scheelite-type barium tungstate (I41/a, No. 88), scandium atom occupying a barium lattice site, 1 in every 8 substituted
functional: r²SCAN
calculated widest gap near the Fermi level: 4.031 eV
calculated gap between filled and empty levels: 0.364 eV